Simulation summary

We ran r²SCAN+rVV10 on the etch step (*O)3SiF + CH3F(g) → (*O)2SiF2 + *OCH3 (CH3F breaking the Si-O back bond) on α-cristobalite SiO2 cut along the (101) plane and hydroxylated to 4.9 Q³ Si–OH groups per nm² (1.63 nm² cell) and found that its highest occupied level of the slab relative to the vacuum level before reaction is -8.21 eV, its lowest unoccupied level of the slab relative to the vacuum level before reaction is -1.53 eV and its change in outward dipole moment per cell from the initial surface to the transition state is 0.24 e Å.
When the reaction Ga(CH3)3(g) + H* → Ga(CH3)2* + CH4(g) (exchange with a surface group; the two bonds swap partners) at a surface Si atom on H-terminated Si(001)-(2×1) (2.36 nm² cell) is calculated with r²SCAN+rVV10 (remark: its k-points omit Γ, so the gap may be too wide), the highest occupied level of the slab relative to the vacuum level before the reaction is -5.38 eV, the slab LUMO energy relative to vacuum before the reaction step is -3.40 eV and the post-reaction HOMO level of the slab relative to E_vac (any gaseous by-product removed) is -5.24 eV.
We ran r²SCAN+rVV10 on the etch step (*N)SnF3 + H2O(g) → *NH + SnF3(OH)(g) (H2O breaking the last Sn-N back bond; once the site has reacted with 2 HF; Sn in place of the reacting Si atom; the site also has a dative bond to *NH; the site also has a dative bond to *NH2) on β-Si3N4(0001) with NH2 and NH coverages of 6.0 and 6.0 nm⁻² (1.50 nm² cell) and found that its highest occupied level of the slab relative to the vacuum level before reaction is -5.31 eV, its lowest unoccupied level of the slab relative to the vacuum level before reaction is -1.22 eV, its E_HOMO of the reacted slab (E_vac = 0, any gas product removed) is -4.43 eV and its lowest unoccupied energy level of the slab relative to vacuum after the reaction step and removal of any gaseous product is -0.61 eV.